Formula & Space group & System & Functional & Remark & Surface energy per unit area [J m-2] \\
\hline
CuBe$_3$AlO$_5$ & #160 & (11$\bar{2}$3) slab & GGA-PBEsol & may be polar & 1.81 \\